Calculated properties

Calculations on Co substitutional at the Hf site of freestanding single-layer 1T-HfSe$_2$ with hybrid DFT (HSE06) (remark: depends on the cell's size; such values missed their lab check) yield a (0/1−) thermodynamic transition level above the valence band edge of 0.23 eV, a (0/1−) thermodynamic transition level below the conduction band edge of 1.13 eV and a vacuum-referenced (0/-1) charge transition level of -5.91 eV.
With DD-RSH-CAM, we obtain for Pd on B's site in cubic BAs (F-43m) (remark: less sure for a partly filled d or f shell) a (1+/0) thermodynamic transition level above the valence band edge of 0.59 eV, a (1+/0) thermodynamic transition level below the conduction band edge of 1.20 eV, a (0/1−) thermodynamic transition level above the valence band edge of 1.18 eV and a (0/1−) thermodynamic transition level below the conduction band edge of 0.61 eV.
Calculations on an interstitial Cr solute atom in hydrogenated amorphous silicon carbonitride SiCN:H (39% H) (averaged over the lowest-energy site in each cell) with r²SCAN+rVV10 on r²SCAN geometries (remark: not checked against measurements; the glass is a bond-switching model; inside a band) yield a (3+/2+) thermodynamic transition level above the valence band edge of -0.81 eV.
Calculations on the nitrogen-tin pair (N$_\text{As}$–Sn$_\text{Ga}$) in zinc-blende gallium arsenide (charge-state-specific ground-state geometry) with DD-r²SCAN (remark: the pair may not be bound) yield a (1+/0) thermodynamic transition level above the valence band edge of 0.96 eV, a pressure coefficient of the (+1/0) charge transition level with respect to the valence band edge of 19 meV/GPa and a pressure coefficient of E$_C$ − ε(+1/0) of 94 meV/GPa.
Calculations on lithium-site barium (Ba$_\text{Li}$) in LiNbO3-type lithium tantalate with DD-RSH-CAM (remark: this method missed its lab check) yield a (1+/0) thermodynamic transition level above the valence band edge of 5.91 eV and a (1+/0) thermodynamic transition level below the conduction band edge of 0.63 eV.
Calculations on the tantalum-hydrogen pair (Ta$_\text{Hf}$–H$_\text{i}$) in baddeleyite-type hafnia (charge-state-specific ground-state geometry) with DFT (r2SCAN) (remark: not checked against measurements) yield a (0/1−) thermodynamic transition level above the valence band edge of 4.25 eV, a pressure coefficient of the (0/-1) charge transition level with respect to the valence band edge of 23 meV/GPa and a pressure coefficient of E$_C$ − ε(0/-1) of -17 meV/GPa.
With DD-RSH-CAM, we obtain for magnesium-site manganese (Mn$_\text{Mg}$) in rutile magnesium fluoride (P4$_2$/mnm) (remark: less sure for a partly filled d or f shell; a charge may not be stable; the carriers may be the host's own; the host's gap may be too wide; this method missed its lab check) a (3+/2+) thermodynamic transition level above the valence band edge of 3.04 eV and a (3+/2+) thermodynamic transition level below the conduction band edge of 11.18 eV.
With hybrid DFT (HSE06), we obtain for N adatom on a freestanding WSi$_2$N$_4$ monolayer (remark: an unsure charge correction; such values missed their lab check) a (1−/2−) thermodynamic transition level above the valence band edge of 2.84 eV, a (1−/2−) thermodynamic transition level below the conduction band edge of -0.20 eV and a vacuum-referenced (-1/-2) charge transition level of -2.64 eV.
Calculations on Fe on B's site in BN (F-43m) (net spin 0 μB at charge +1 and 1 μB at charge 0, in a metastable form at charge 0) with HISS (remark: a lower electronic state was found; this method missed its lab check) yield a (1+/0) thermodynamic transition level above the valence band edge of 2.10 eV and a (1+/0) thermodynamic transition level below the conduction band edge of 4.55 eV.
Calculations on Ni_Mo–H_ad defect pair in a free-standing trigonal-prismatic (2H) MoS$_2$ monolayer with dielectric-dependent range-separated hybrid r²SCAN (remark: such values missed their lab check) yield a (1−/2−) thermodynamic transition level above the valence band edge of 2.91 eV, a (1−/2−) thermodynamic transition level below the conduction band edge of -0.15 eV and a vacuum-referenced (-1/-2) charge transition level of -3.75 eV.
With DD-r²SCAN, we obtain for the arsenic-chlorine pair (As$_\text{Si}$–Cl$_\text{C}$) in 4H-silicon carbide (P6$_3$mc) (hk pair with h on the Si sublattice and k on the C sublattice, net magnetic moment 1 μB when the charge is +3 and 0 μB when it is +2) (remark: the pair isn't bound at some charges) a (3+/2+) thermodynamic transition level above the valence band edge of 1.03 eV and a (3+/2+) thermodynamic transition level below the conduction band edge of 2.47 eV.
Calculations on the gallium-indium pair (Ga$_\text{Si}$–In$_\text{Si}$) in diamond cubic silicon (spin magnetic moments of 1 and 0 μB in charge states -1 and -2, respectively) with DD-r²SCAN (remark: the pair isn't bound at some charges) yield a (1−/2−) thermodynamic transition level above the valence band edge of 1.08 eV and a (1−/2−) thermodynamic transition level below the conduction band edge of 0.07 eV.
With r²SCAN with HSE06 band edges, we obtain for Pt on Nb's site in B-Nb2O5 (C2/c) (remark: spin-orbit coupling matters here, and is left out; less sure for a partly filled d or f shell; the host's gap is unsure) a (2+/1+) thermodynamic transition level above the valence band edge of 1.01 eV, a (2+/1+) thermodynamic transition level below the conduction band edge of 3.05 eV, a (1+/0) thermodynamic transition level above the valence band edge of 1.30 eV, a (1+/0) thermodynamic transition level below the conduction band edge of 2.76 eV, a (0/1−) thermodynamic transition level above the valence band edge of 1.61 eV and a (0/1−) thermodynamic transition level below the conduction band edge of 2.45 eV.
Calculations on interstitial Ag in orthorhombic Sb2Se3 (Pnma) with DD-RSH-CAM (remark: a lower state may be missing; less sure for a partly filled d or f shell; a charge may not be stable; this method missed its lab check) yield a (3+/1+) thermodynamic transition level above the valence band edge of 0.25 eV and a (3+/1+) thermodynamic transition level below the conduction band edge of 1.12 eV.
With r²SCAN with HSE06 band edges, we obtain for interstitial Pt in GaAl7N8 (Cm) (an ordered alloy) (remark: a lower state may be missing; not converged with the cell's size; spin-orbit coupling matters here, and is left out; less sure for a partly filled d or f shell; the host's gap may be too narrow) a (1+/0) thermodynamic transition level above the valence band edge of 1.97 eV, a (1+/0) thermodynamic transition level below the conduction band edge of 3.26 eV, a (0/1−) thermodynamic transition level above the valence band edge of 4.37 eV and a (0/1−) thermodynamic transition level below the conduction band edge of 0.86 eV.
Calculations on the gallium-oxygen pair (Ga$_\text{In}$–O$_\text{i}$) in bixbyite indium(III) oxide (Ia-3) (charge-state-specific ground-state geometry) with DD-r²SCAN (remark: not checked against measurements) yield a (2+/1+) thermodynamic transition level above the valence band edge of 0.91 eV, a pressure coefficient of the (+2/+1) charge transition level with respect to the valence band edge of -30 meV/GPa and a pressure coefficient of E$_C$ − ε(+2/+1) of 66 meV/GPa.